Computed values

crystal & space group & system & method & remark & electron effective mass [electron masses] \\
\hline
triclinic Al$_3$In$_2$BN$_6$ & P1 & - & PBE+D3(BJ) & - & 0.30 \\
orthorhombic SnSi$_5$ & Imm2 & - & PBE & doubtful & 0.27 \\
cubic La$_3$YAl$_4$O$_{12}$ & Im$\bar{3}$m & - & PBE & - & 0.56 \\
rhombohedral Cs$_2$Tl$_2$Cl$_3$F$_3$ & R3m & - & PBEsol & - & 0.59 \\
InB2Al3P6 & Cm & - & PBEsol & - & 0.35 \\
monoclinic Ge$_2$Hf$_3$SiN$_8$ & Pm & - & PBEsol & - & 0.49 \\
orthorhombic BaSc$_2$HfO$_6$ & Pmc2$_1$ & - & PBEsol & - & 1.28 \\
trigonal WSSe & P$\bar{3}$m1 & - & LDA & - & 0.49 \\
orthorhombic Cd$_2$MgZnS$_2$Se$_2$ & Fmm2 & - & PBEsol & - & 0.12 \\
monoclinic TaVP$_2$O$_{10}$ & Cm & - & PBEsol & doubtful & 3.78 \\
monoclinic Bi$_3$SbS$_4$Br$_4$ & Pm & - & PBE+D3(BJ) & - & 0.39 \\
GeS2 & P42/nmc & sheet, 4 layers & r²SCAN+D3(BJ) & - & 0.24 \\
rhombohedral Na$_2$TaNbO$_6$ & R3 & - & LDA & - & 0.72 \\
Janus SnSSe & P3m1 & sheet, 3 layers & rev-vdW-DF2 & - & 0.37 \\
HfZrSiGeO8 & I-4 & - & r2SCAN & - & 1.79 \\
rhombohedral Sc$_2$InGaO$_6$ & R3 & - & LDA & - & 0.43 \\
trigonal SiGe$_5$C$_6$ & P31m & - & PBEsol & - & 0.33 \\
trigonal LiCuInGaO$_4$ & P3m1 & - & r2SCAN & - & 0.35 \\
Sn3SiC4 & P-43m & - & PBEsol & - & 0.55 \\
tetragonal SrMgSnZrO$_6$ & I$\bar{4}$ & - & r2SCAN & - & 0.39 \\
rhombohedral NaLiTa$_2$O$_6$ & R3 & - & r2SCAN & - & 0.97 \\
orthorhombic Mg$_5$Cd$_2$Se$_7$ & Immm & - & PBEsol & - & 0.33 \\
monoclinic Sb$_2$SeTe$_2$ & Pm & - & PBE & doubtful: the gap is so narrow that the bands may be inverted & 0.12 \\
Li3AlGa2O6 & C2/m & - & PBEsol & - & 0.24 \\
BiSbSeTe2 & R3m & sheet, 2 layers & r²SCAN+D3(BJ) & doubtful: differences from other cells or methods may come from unequal k-meshes, smearings or other settings & 0.10 \\
zircon (ZrSiO$_4$) & - & - & PBEsol & doubtful & 8.09 \\
hexagonal BN & P$\bar{6}$m2 & - & LDA & - & 0.83 \\
rhombohedral Na$_4$O$_{12}$IBr$_3$ & R3 & - & PBE & doubtful & 2.46 \\
orthorhombic NaGaF$_4$ & Cmcm & - & PBEsol & - & 0.54 \\
monoclinic WMo$_3$S$_8$ & Cm & - & r²SCAN+D3(BJ) & - & 0.73 \\
monoclinic Sn$_2$SSe$_3$ & P2$_1$/m & - & r²SCAN+D3(BJ) & doubtful & 0.35 \\
rhombohedral Cd$_2$AsPSe$_6$ & R3 & - & r²SCAN+D3(BJ) & - & 0.22 \\